Simulation summary

r2SCAN+rVV10 predicts that the (0001) facet of tetradymite (Bi2Te2S) (outermost layer Te, subsurface Bi) has a surface energy of 0.1 J/m2.

r²SCAN predicts that the (100) surface of TiSi2O6 [C2/c] (ending in half a plane of O over Si, half a plane of O and O) has a surface energy of 0.8 J/m2.

r2SCAN+U gives the (11-20) CrIn3F6 surface [R-3] (outermost layer In, subsurface In, 4 F, In and F) a surface energy of 0.2 J/m2.

r²SCAN predicts that the (100) surface of Ba2Ru3O9 [I23] (ending in half a plane of Ba over half a plane of O, half a plane of O, half a plane of Ba and RuO3) has a surface energy of 1.0 J/m2.

r²SCAN gives the (110) InPd2Y surface [Fm-3m] (outermost layer InPd2Y, subsurface InPd2Y) a surface energy of 1.1 J/m2.

r²SCAN gives the (100) surface of W [Pm-3n] (ending in half a plane of W over 3 W) a surface energy of 3.6 J/m2. In the lab, W (Im-3m) shows a mean surface energy of 2.8 J/m² (crystal-vapor).

r²SCAN predicts that the (11-20) Al6Ca10Ge9 surface [R-3m] (outermost layer Ca, subsurface Ge) has a surface energy of 0.9 J/m2.

r²SCAN predicts that the (20-1) VFe2Se4 surface [C2/m] (outermost layer Se, subsurface Se and Fe) has a surface energy of 0.1 J/m2.

r²SCAN gives the (100) tetragonal SnTiO3 surface (outermost layer half a layer of SnO, subsurface TiO2) a surface energy of 0.7 J/m2.

r2SCAN+rVV10 predicts that the (010) SnAu2BaS4 surface [C2221] (outermost layer Ba, subsurface 2 S) has a surface energy of 0.6 J/m2.

r²SCAN predicts that the (10-10) Ni3Sc2Si surface [P63/mmc] (outermost layer Sc2Ni, subsurface 2 Ni) has a surface energy of 2.0 J/m2.

r²SCAN gives the (51-2) Al3Mo surface [C2/m] (outermost layer Al3Mo, subsurface Al3Mo) a surface energy of 1.8 J/m2.

r²SCAN gives the (10-12) Fe3Zr2Ge surface [P63/mmc] (outermost layer Zr, subsurface 2 Fe, Zr and Fe) a surface energy of 2.2 J/m2.

r2SCAN+rVV10 gives the (001) surface of C9H11Cd2NO13 [P-1] (ending in half a plane of H over H2O) a surface energy of 0.4 J/m2.

r²SCAN gives the (20-1) surface of HfAu4Zn [C2/m] (ending in half a plane of Au2Zn over Au) a surface energy of 1.4 J/m2.

r2SCAN+rVV10 gives the (112) ordered Ga0.5Al0.5Sb surface [P-4m2] (outermost layer GaAlSb2, subsurface GaAlSb2) a surface energy of 0.7 J/m2.

r²SCAN gives the (001) AlCu surface [Pmma] (outermost layer Al, subsurface Cu) a surface energy of 1.1 J/m2.

r²SCAN predicts that the (110) RhMgGd4 surface [F-43m] (outermost layer Mg, subsurface Rh, 5 Gd and Gd6Mg2Rh2) has a surface energy of 1.1 J/m2.

r2SCAN+U predicts that the (11-1) MnF3 surface [C2/c] (outermost layer F, subsurface 2 F) has a surface energy of 0.4 J/m2.

r2SCAN+rVV10 gives the (11-20) GaCdSbSe surface [R3m] (outermost layer GaCdSbSe, subsurface GaCdSbSe) a surface energy of 0.6 J/m2.

r2SCAN+U gives the (110) CoSO4 surface [Cmcm] (outermost layer half a layer of Co, subsurface O) a surface energy of 0.8 J/m2.

r²SCAN predicts that the (111) rock-salt ScSe surface [Fm-3m] (outermost layer half a layer of Sc, subsurface Se) has a surface energy of 1.2 J/m2.

r²SCAN predicts that the (001) MgLaCa surface [P4/nmm] (outermost layer Ca, subsurface Mg) has a surface energy of 0.5 J/m2.

r²SCAN gives the (010) HgCu2SiSeS3 surface [Cm] (outermost layer Cu, subsurface S) a surface energy of 0.5 J/m2.

r2SCAN+U predicts that the (110) MoZrScO6 surface [P42nm] (outermost layer O, subsurface 2 O) has a surface energy of 0.9 J/m2.

r2SCAN+rVV10 gives the (101) In2GeTe surface [I-42d] (outermost layer half a layer of In, subsurface Te) a surface energy of 0.7 J/m2.

r²SCAN predicts that the (112) Hf3Y4O12 surface [P-1] (outermost layer O, subsurface O and 4 O) has a surface energy of 1.0 J/m2.

r2SCAN+U gives the (11-20) surface of La2CoFeO6 [R-3] (ending in 2 O over O) a surface energy of 1.3 J/m2.

r²SCAN predicts that the (10-11) Ta2Zn4O9 surface [P-3c1] (outermost layer O (out of 3 O), subsurface Zn (out of Zn2Ta), O, 2 O, ZnTa (out of Zn2Ta), 2 O (out of 3 O) and Zn2Ta) has a surface energy of 1.0 J/m2.

r²SCAN gives the (001) surface of ScCoC2 [P4/nmm] (ending in ScC over C) a surface energy of 1.7 J/m2.

r²SCAN predicts that the (001) surface of Li6Nb2O7 [P-1] (ending in Li over O) (remark: The ionisation energy lies outside the usual range, so it may be wrong) has a surface energy of 0.6 J/m2.

r²SCAN predicts that the (100) InNi2Zr2 surface [P4/mbm] (outermost layer Zr, subsurface Ni) has a surface energy of 2.1 J/m2.